MgZnSe2 (Pmc21), P substituting for Se (site 2 of 2), 1 in 16 by DFT-PBEsol → substitution energy 2.45 eV
Sr₂TeBr₂ (R-3m), isolated sheet, thickness of 2 layers by r2SCAN+D3(BJ) → EA 2.83 eV
(11-20)-oriented MgO surface (P6₃mc), slab thickness = 6.5 Å by DFT-HSE06 → EA 2.11 eV; vs measured: MgO (Fm-3m): electron affinity = 1 eV
Mg₄RhCu₃ (P4/mmm), neutral Rh-on-Cu antisite (Rh_Cu) (site 1 of 3), 32-atom supercell, elemental reference states by DFT-HSE06 (remark: doubtful: it includes the strain energy of another functional's geometry) → defect formation energy -1.34 eV
(100)-oriented TiIr₅ surface (Cmmm), slab thickness = 7.6 Å by DFT-PBEsol → mean density of states in a window of roughly ±0.2 eV centred on EF 1.136 states/eV per atom
NbPt3 (I4/mmm) by vdW-DF3-opt2 (remark: doubtful: it includes the strain energy of another functional's geometry) → formation energy -0.67 eV per atom
(100)-oriented BeCd₃S₄ surface (I-42m), slab thickness = 8.4 Å by DFT-HSE06 → mean NN distance 2.236 Å, slab thickness d between the centres of the outermost atoms 8.677 Å, closest atom–atom distance 2.029 Å
ZrRu₃C (Pm-3m), Y incorporated on the Zr sublattice (Y_Zr), 1-in-8 replacement by DFT-HSE06 → substitution energy 0.41 eV
ZrTi5C6 (P4/mmm), neutral Ti vacancy (site 2 of 3), 48-atom cell, from the pure elements by SevenNet-0 (machine-learned potential) → defect formation energy 7.35 eV
(110)-oriented ZrRh₅Al₄ surface (P4/mmm), slab thickness = 8.4 Å by DFT-PBEsol → mean density of states in a window of roughly ±0.2 eV centred on EF 0.556 states/eV per atom
Cu2Sb3 (R-3c), (10-11) surface, 14.0 Å film by DFT-HSE06 → mean density of states in a window of roughly ±0.2 eV centred on EF 0.340 states/eV per atom
La₂OS₂ (Ibam) by r2SCAN50 → theoretical largest spacing between adjacent energy levels near the Fermi level 4.303 eV, theoretical HOMO-LUMO energy gap ΔEHL 4.303 eV
HfSn₂S₂Se₄, neutral vacant S site (Va_S) in a sheet, simulation box of 27 atoms by DFT (LDA) (remark: doubtful) → valence band maximum below the vacuum level 6.01 eV
Nb₂CP MAX phase, neutral vacant Nb site (Va_Nb), simulation box of 32 atoms by DFT (LDA) → mean density of states in a window of roughly ±0.4 eV centred on EF 0.286 states/eV per atom
Cu₈Al, (100) slab, ~8 Å thick ({110} of the parent cubic lattice) by SOGGA (remark: doubtful) → mean density of states in a window of roughly ±0.2 eV centred on EF 0.293 states/eV per atom
Ge3As2P (C2/m) by MACE-MPA-0+D3(BJ) (machine-learned potential) → Hill shear modulus 28.64 GPa, Young's modulus (Voigt–Reuss–Hill average) 72.38 GPa, Poisson's ratio (Voigt–Reuss–Hill average) 0.264